According to r2SCAN+rVV10, ferroelectric orthorhombic ZrO2 has a harmonic mean of the directional hole effective masses of 1.998 m₀. According to DFT-PBEsol, SnZn2GeO6 [R3] (+1.6% biaxial strain in the (10-10) plane, other dimensions held) (remark: doubtful) has a harmonic mean of the directional hole effective masses of 2.543 m₀.